Compound  Symmetry  System  Theory  Remark  Result
BiCuPdSe3  P2_12_12_1  (0 0 1) face, 20.0 Å thick  DFT (r2SCAN)  -  surface energy 0.25 J/m²
Br6K2Ru  C2/m  neutral H interstitial defect, 36-atom supercell  hybrid DFT (HSE06)  doubtful  theoretical widest gap near the Fermi level 0.933 eV
F6K2U  P-62m  neutral F vacancy (5-fold site), 27-atom supercell  DFT (PBEsol)  -  net spin moment of the cell 7 μB; largest spin moment on one atom 1.906 μB
Sc2Te  I4/mmm  -  hybrid DFT (HSE06)  -  volume 22.5 Å³ per atom